Calculated properties

Within r2SCAN+rVV10, As2S3 (space group Ia-3) is found to have a mass density of 3.37 g/cc, an E<sub>hull</sub> (compound itself excluded from the hull) of 93 meV per atom and an E<sub>coh</sub> of 3.15 eV atom⁻¹. In the lab, As2S3 (orpiment, monoclinic, P21/c) shows a density of 3.46 g/cm³. In the lab, As2S3 (phase not stated) shows a cohesive energy of 3.32 eV per atom (heats of formation).
Within r2SCAN+rVV10, CsSc<sub>7</sub>In<sub>6</sub>Te<sub>14</sub> (space group R-3, No. 148) is found to have a mass density of 5.58 g/cc, an E<sub>coh</sub> of 3.95 eV atom⁻¹ and a total DOS at the Fermi energy of 0.044 per eV per atom.
Within r2SCAN, ZnBe<sub>3</sub>Te<sub>4</sub> (space group P-4m2, No. 115) is found to have a mass density of 5.20 g/cc, an E<sub>hull</sub> (compound itself excluded from the hull) of 15 meV per atom and an E<sub>coh</sub> of 3.22 eV atom⁻¹.
Ca<sub>6</sub>GeAsN<sub>2</sub> (space group P4<sub>2</sub>/mnm, No. 136) was studied in r2SCAN, where its mass density equals 3.20 g/cc, its E<sub>hull</sub> (compound itself excluded from the hull) equals 12 meV per atom, its E<sub>coh</sub> equals 3.95 eV atom⁻¹ and its total DOS at the Fermi energy equals 0.40 per eV per atom.